Simulation summary

PdGeS3 (space group #12), F dopant on a S site, lattice site 4i, frac. coords [0.13, 0, 0.97] by r2SCAN+rVV10 with HSE06 band edges → E(+/0) - E_VBM 1.41 eV, donor ionization energy (+/0) 0.81 eV, acceptor ionization energy (0/-) 1.52 eV, E_CBM - E(0/-) 0.70 eV
antifluorite magnesium germanide, Li dopant on a Mg site by HSE06 hybrid DFT → acceptor ionization energy (0/-) 0.02 eV, E_CBM - E(0/-) 0.49 eV
orthorhombic copper zinc silicon sulfide, antisite Si on the Zn sublattice by r2SCAN with HSE06 band edges → E(-/2-) - E_VBM 2.29 eV, E_CBM - E(-/2-) 0.38 eV
AgBi2Se3Cl (space group #11), H in an interstitial position by r2SCAN+rVV10 with HSE06 band edges → E(+/-) - E_VBM 0.79 eV, E_CBM - E(+/-) 0.31 eV